At the optB86b-vdW level, K2CaIBr3 [Cm] (remark: doubtful: it includes the strain energy of another functional's geometry) shows an enthalpy of mixing ΔH<sub>mix</sub> from the C2/m end members K<sub>2</sub>CaBr<sub>4</sub> and K<sub>2</sub>CaI<sub>4</sub> of -6.491 meV per atom.